First-principles data

[v2-sregTM] LaAl3Si (space group I4mm): density of states within about 0.4 eV of the Fermi level = 0.452 states/eV per atom
[GGA-PBEsol] Zr4N3 (space group I4/mmm), neutral oxygen in an interstitial position, 35 atoms/cell: density of states within about 0.4 eV of the Fermi level = 0.419 states/eV per atom